| compound | symmetry | case | theory | remark | substitution energy [eV] |
|---|---|---|---|---|---|
| AgW$_{4}$ | I4/m | palladium-for-silver substitution, sublattice concentration 1/5 | DFT (LDA) | doubtful: it includes the strain energy of another functional's geometry | -1.09 |
| MnCrCaP$_{2}$ | I-4m2 | sodium-for-calcium substitution, sublattice concentration 1/5 | DFT-PBEsol | - | 1.71 |
| SnHfS$_{2}$Te$_{2}$ | Imma | antimony-for-tellurium substitution, sublattice concentration 1/8 | DFT-PBEsol | - | 1.11 |
| zinc telluride (ZnTe) | - | rhodium-for-zinc substitution, sublattice concentration 1/16 | DFT-HSE06 | doubtful: it includes the strain energy of another functional's geometry | 1.61 |
| SnPt4S7Se3 | P3m1 | Bi substituting for Pt (site 3 of 4), 1 in 12 | HSE06+D3(BJ) | doubtful: it includes the strain energy of another functional's geometry | 1.78 |
| ZnIr$_{2}$Fe | P4/mmm | indium-for-zinc substitution, sublattice concentration 1/8 | MS-B86bl | doubtful: it includes the strain energy of another functional's geometry | 0.42 |
| Al$_{2}$Ru | Fddd | bromine-for-ruthenium substitution, sublattice concentration 1/8 | optB88-vdW | doubtful: it includes the strain energy of another functional's geometry | 5.90 |
| K2PbSn2Se4 | C2/m | Ge substituting for Sn, 1 in 12 | DFT-PBEsol | - | 0.29 |
| AlGa$_{2}$InSe$_{4}$ | P3m1 | mercury-for-aluminum substitution (next to 1 In and 3 Se), sublattice concentration 1/6 | SevenNet-0+D3(BJ) (machine-learned potential) | - | 1.08 |
| CuPdPtCo | P4mm | iron-for-copper substitution, sublattice concentration 1/8 | PET-OMat-S (machine-learned potential) | - | 0.00 |
| Zn$_{2}$Si$_{3}$O$_{8}$ | C2/m | gallium-for-zinc substitution, sublattice concentration 1/6 | DFT-HSE06 | - | 1.91 |
| PtSi$_{3}$P$_{2}$ | P1 | antimony-for-silicon substitution (site 3 of 6), sublattice concentration 1/24 | DFT-r2SCAN | - | 1.94 |
| CuAuBa | P-6m2 | silver-for-gold substitution, sublattice concentration 1/8 | DFT-r2SCAN | - | 1.03 |
| Ga$_{9}$Hf$_{2}$Mg | P4/mmm | tantalum-for-hafnium substitution, sublattice concentration 1/8 | DFT-HSE06 | doubtful: it includes the strain energy of another functional's geometry | 1.30 |
| Ru$_{2}$Cl$_{5}$I | Amm2 | tin-for-ruthenium substitution, sublattice concentration 1/8 | DFT-HSE06 | doubtful: it includes the strain energy of another functional's geometry | -1.09 |
| GeBi$_{4}$Te$_{7}$ | P-3m1 | scandium-for-bismuth substitution (site 2 of 2), sublattice concentration 1/12 | optB88-vdW | doubtful | -2.50 |
| In$_{3}$PSb$_{2}$ | P3m1 | tin-for-phosphorus substitution (site 2 of 2), sublattice concentration 1/6 | MACE-MPA-0 (machine-learned potential) | - | 0.25 |
| In$_{2}$CoZr$_{6}$ | P-62m | scandium-for-zirconium substitution (13-fold site), sublattice concentration 1/18 | r2SCAN+SOC | - | -0.16 |
| digallium pentatelluride (Ga$_{2}$Te$_{5}$) | I4/m | sodium-for-tellurium substitution (4-fold site), sublattice concentration 1/20 | DFT-r2SCAN | - | -1.03 |
| CuScCaSe$_{3}$ | Cmcm | platinum-for-copper substitution, sublattice concentration 1/6 | r2SCAN+rVV10 | - | 1.16 |
| NbSrNO$_{2}$ | P4mm | yttrium-for-strontium substitution, sublattice concentration 1/8 | optB88-vdW | doubtful: it includes the strain energy of another functional's geometry | -0.20 |
| Zr2Pt2AlBi | Fdd2 | Ag on the Pt site, 1/8 substitution | r2SCAN+rVV10 | - | 3.45 |
| Ru$_{2}$MgGe$_{2}$ | P4/mbm | platinum-for-ruthenium substitution, sublattice concentration 1/12 | BEEF-vdW | doubtful: it includes the strain energy of another functional's geometry | 0.02 |
| MgHg2Te3 | Cc | Br substituting for Te (site 1 of 3), 1 in 18 | DFT-PBEsol | doubtful | -0.09 |